anti-ThCr2Si2-type Gd<sub>2</sub>BiO<sub>2</sub>
functional: PBEsol+SOC
average DOS within approximately ±0.4 eV of the Fermi level: 0.227 states/eV per atom
max. atomic spin moment m<sub>s</sub>: 6.723 μ_B
largest single-atom μ<sub>orb</sub> (magnitude): 0.042 μ_B

Hg4SeTe3 (P3m1)
functional: SevenNet-l3i5+D3(BJ) (machine-learned potential)
C<sub>44</sub>: 7.93 GPa
highest Gamma-point phonon wavenumber of the calculated cell: 155.9 1/cm
Poisson's ratio (Voigt–Reuss–Hill average): 0.404
longitudinal sound velocity v<sub>l</sub> (polycrystalline): 2.531 km/s
isotropic aggregate V<sub>S</sub>: 1.014 km/s
Debye temperature derived from elastic moduli: 105.7 K

CdSiN2 (I-42d)
functional: DFT-HSE06
theoretical band gap: 3.08 eV

Ti<sub>2</sub>AgAu (Pmm2, no. 25), superlattice, 1/1 stacking
functional: EAM (force field)
Hill shear modulus: 30.01 GPa
polycrystalline Young's modulus (Hill): 83.21 GPa
highest Gamma-point phonon wavenumber of the calculated cell: 232.6 1/cm
Poisson's ratio (Voigt–Reuss–Hill average): 0.386
longitudinal sound velocity v<sub>l</sub> (polycrystalline): 4.161 km/s
isotropic aggregate V<sub>S</sub>: 1.792 km/s